With GGA-PBE, we obtain for ordered WGe0.25Si1.75 (space group #6) (+1.6% biaxial strain in the (001) plane, other dimensions held) a mean distance to the nearest neighbour of 2.620 Å, a shortest distance from Ge to its first shell of neighbours of 2.666 Å and a longest distance from Ge to its first shell of neighbours of 2.717 Å. With GGA-PBEsol, we obtain for BaSrZr2O6 (space group Imm2) (on the lattice of BaSrTi2O6) a mean distance to the nearest neighbour of 2.082 Å and a mean distance from the Zr site to its 6 nearest neighbours of 2.009 Å. Calculations on diamond (C) (+3.6% shear strain between [110] and [001]) with GGA-PBEsol yield a mean distance to the nearest neighbour of 1.517 Å, a shortest distance from C to its first shell of neighbours of 1.517 Å and a longest distance from C to its first shell of neighbours of 1.562 Å. With GGA-PBE, we obtain for Ga3AlP2Sb2 (space group Amm2) (on the lattice of Ga3AlP2As2) a mean distance to the nearest neighbour of 2.388 Å and a mean distance from the Sb site to its 4 nearest neighbours of 2.534 Å. With GGA-PBEsol, we obtain for Cu2CoAl (space group #156) (on the lattice of Ir2CoAl) a mean distance to the nearest neighbour of 2.545 Å and a mean distance from the Cu site to its 12 nearest neighbours of 2.667 Å. Calculations on a 2D form of ZrVSb2Cl2 with DFT-LDA yield a mean distance to the nearest neighbour of 2.568 Å, a height between the outermost atoms of 4.065 Å, a lattice constant a of 3.186 Å, a lattice constant b of 5.521 Å and a mean distance from the Sb site to its 3 nearest neighbours of 2.936 Å. Calculations on ordered Si0.5Ge2.5N4 (space group #166) (+6.75% shear strain between [11-20] and [1-100]) with GGA-PBEsol yield a mean distance to the nearest neighbour of 1.910 Å, a shortest distance from Si to its first shell of neighbours of 1.901 Å and a longest distance from Si to its first shell of neighbours of 1.942 Å. Calculations on TlAlSSe (space group #160) (on the lattice of TlGaSSe) with GGA-PBEsol yield a mean distance to the nearest neighbour of 2.679 Å and a mean distance from the Al site to its 6 nearest neighbours of 2.526 Å. Calculations on ordered Zr0.5Ti0.5Cu (space group #8) (+1% uniaxial strain along [001], other dimensions held) with GGA-PBEsol yield a mean distance to the nearest neighbour of 2.626 Å, a shortest distance from Ti to its first shell of neighbours of 2.570 Å and a longest distance from Ti to its first shell of neighbours of 3.190 Å. Calculations on BaHgGeSe4 (space group #40) (+3.6% shear strain between [001] and [010]) with r²SCAN yield a mean distance to the nearest neighbour of 2.530 Å, a shortest distance from Se to its first shell of neighbours of 2.323 Å and a longest distance from Se to its first shell of neighbours of 2.578 Å. With GGA-PBEsol, we obtain for CrC (space group #139) (on the lattice of CrN) a mean distance to the nearest neighbour of 2.032 Å and a mean distance from the C site to its 6 nearest neighbours of 2.038 Å. With GGA-PBE, we obtain for ordered VS1.75Se0.25 (space group #160) (on the lattice of Hf4S7Se) a mean distance to the nearest neighbour of 2.334 Å and a mean distance from the V site to its 6 nearest neighbours of 2.493 Å. Calculations on LiGaSe2 (space group #160) (+3.6% shear strain between [1-100] and [0001]) with GGA-PBE yield a mean distance to the nearest neighbour of 2.410 Å, a shortest distance from Ga to its first shell of neighbours of 2.317 Å and a longest distance from Ga to its first shell of neighbours of 2.589 Å. Calculations on InSb (space group F-43m) (on the lattice of GaSb) with GGA-PBE yield a mean distance to the nearest neighbour of 2.689 Å and a mean distance from the In site to its 4 nearest neighbours of 2.689 Å. With rev-vdW-DF2, we obtain for NbWS4 (space group #187) (+1.6% biaxial strain in the (0001) plane, other dimensions held) a mean distance to the nearest neighbour of 2.458 Å, a shortest distance from W to its first shell of neighbours of 2.444 Å and a longest distance from W to its first shell of neighbours of 2.444 Å. Calculations on Sn3Si2C3 (space group P3m1) (on the lattice of Ge3Si2C3) with GGA-PBE yield a mean distance to the nearest neighbour of 1.937 Å and a mean distance from the Sn site to its first shell of neighbours of 2.216 Å.